DFT results

| Formula | Space group | Case | Functional | Only stable charge [e] |
|---|---|---|---|---|
| wurtzite GaN | P6_3mc | Er_Ga | DD-RSH-CAM | 0.00 |